Q: What does r2SCAN on r2SCAN+rVV10 geometries give for a C atom (bonded to O and Co, and to O of the surface; one of 2 alike) of intact adsorbed CoCp(CO)2 on bare monoclinic HfO2(001) (coverage 0.95 per nm²) (remark: the surface is metastable, as it has a lower form; a bond of the surface opens; less sure, as electrons probably drifted into a level that the hole pulls down)?
A: The C Bader charge (core-hole state, incl. hole charge) is 0.28 e and the increase in the adsorbate's Bader electron population with the core hole (an overestimate of the charge transfer) is 0.80.

Q: What does PBEsol on HSE06 geometries give for Mg replacing Al complexed with Ca replacing Al (Mg_Al–Ca_Al) in α-Al2O3 (charge -1, spin 1/2, about C1 symmetry)?
A: The net unpaired spin on all aluminum atoms combined is 0.00 electrons, the net unpaired spin on all calcium atoms combined is 0.02 electrons, the net unpaired spin on all magnesium atoms combined is 0.00 electrons and the net unpaired spin on all oxygen atoms combined is 0.99 electrons.

Task: estimate the transition-state theory on RPBE with PBEsol's prefactor result for a single Zr adatom at a B-type step on Zr(0001) (remark: the same calculation in r2SCAN+rVV10 missed its lab check on barriers; the program warned about an electronic state; the slab's magnetism may be an artefact; only a scale, as the barrier is under 3 kT).
Answer: terrace hopping rate per path at 25 °C 7e+11 s⁻¹, terrace hopping rate per path at 100 °C 7.9e+11 s⁻¹, terrace hopping rate per path at 250 °C 9e+11 s⁻¹ and terrace hopping rate per path at 400 °C 9.7e+11 s⁻¹

Q: What does PBEsol on rescaled r2SCAN geometries give for interstitial N (N_i) in Au (Fm-3m) (under 1 bar each of NH3 and H2, if no compound forms) (remark: the same calculation in r2SCAN missed its lab check on heats of solution)?
A: The log₁₀ solubility of N (N/host atomic ratio) at 100 °C is -59.7, the log₁₀ solubility of N (N/host atomic ratio) at 400 °C is -32.4 and the log₁₀ solubility of N (N/host atomic ratio) at 800 °C is -19.5.

Task: estimate the HSE06 on r2SCAN geometries result for an O atom (bonded to 4 In; 3.89 Å from the defect) at an O vacancy (charge +2; the missing O was bonded to 3 In; nearest metals In at 2.2 Å, In at 2.5 Å, In at 3.1 Å, Ga at 3.5 Å and In at 3.5 Å) in amorphous mixed oxide of indium, gallium and zinc in the atomic proportions 3:1:1 (remark: such values missed their lab check; a learned potential made the glass).
Answer: electric quadrupole coupling constant C_Q of the O-17 nucleus -2.60 MHz

Task: estimate the PBEsol result for the band of the N-C stretch of CH3 bonded to N (mixed with the rock of CH3 bonded to N; N-C stretch of CH2 bonded to C and N; the 2nd highest in wavenumber of 3 such; one mode per cell) at the reacting site after the step Hf(NEtMe)4 → Hf(NEtMe)3* + NEtMe* on bare Ge(100), with buckled dimers (p(2×2)) (1.3 nm² cell) (remark: another conformer than in r2SCAN+rVV10; the product may have lower forms).
Answer: average interatomic distance in the bonds that stretch 1.448 angstrom

Task: estimate the harmonic transition-state theory on RPBE//rev-vdW-DF2 result for the reaction SiH2Cl2* → SiH2Cl* + Cl* on Ru/Si-terminated CsCl-type RuSi(110) precovered with 14.4 Si per nm² (0.97 nm² cell).
Answer: log10 of the reactive sticking coefficient at 300 °C -16.5

Q: What does LAK + defect scattering theory give for a lattice vacancy complexed with interstitial O (V_Ta–O_i) in Ta (Im-3m)?
A: The specific residual resistivity (dilute limit) is 9.34 μΩ cm per at.%.

Q: What does r2SCAN+rVV10 give for gallium and lanthanum co-doped zinc blende AlN, 16.7 at.% Ga and 16.7 at.% La on the cation sublattice (stress-free, one quasi-random Al32Ga8La8N48 cell) (remark: not checked against measurements; sensitive to the k-mesh or electronic state)?
A: The E − E_wz is 26.5 meV per formula unit.

Task: estimate the DD-PBE0 on HSE06 geometries result for a lattice vacancy complexed with Si on a lattice site (V_C–Si_C) in diamond (C) (charge 0, spin 1, about D3d symmetry, nucleus: C with 4 C at 1.52 to 1.55 Å, 1.52 Å from the atom with the most spin, mean of 12 alike).
Answer: isotropic HFCC for ¹³C -2.25 MHz, dipolar ¹³C hyperfine coupling constant T (A∥ = a_iso + 2T) 1.02 MHz and net spin within the atom's Voronoi cell 0.010 electrons

Task: estimate the HSE06 (relaxed in HSE06) + transition-state theory with r2SCAN prefactors result for an O vacancy holding one H in amorphous In-Al-Zn oxide (In:Al:Zn = 3:1:2) (mean over sites) (remark: a learned potential made the glass; not checked against measurements; in r2SCAN it would probably ionise first at some sites).
Answer: log₁₀ Γ (Γ in s⁻¹), minimum-barrier H hop between metal sites, charge +1, T = 100 °C -5.0, log₁₀ Γ (Γ in s⁻¹), minimum-barrier H hop between metal sites, charge +1, T = 250 °C 0.3 and log₁₀ Γ (Γ in s⁻¹), minimum-barrier H hop between metal sites, charge +1, T = 400 °C 3.2

Task: estimate the LAK ΔSCF on r2SCAN geometries result for the metal atom (of those within 4 Å) whose 1s level changes most at interstitial H (charge +1) in amorphous In-Zn oxide (In:Zn = 1:3) (remark: not checked against measurements; a learned potential made the glass; some sites include a lasting rearrangement of the glass).
Answer: site-to-site variation (1σ) in the In 3d core-level shift across the 6 sites where the atom in question is In 0.25 eV and site-to-site variation (1σ) in the Zn 2p core-level shift across the 25 sites where the atom in question is Zn 0.31 eV